Calculated properties

monoclinic Ca₁₆PbSi₇O₃₂ (Pm) | PBE0 | theoretical band gap: 5.01 eV
orthorhombic ZnGeN2 (Pna21), (010) surface | DFT-r2SCAN | surface energy: 1.87 J/m^2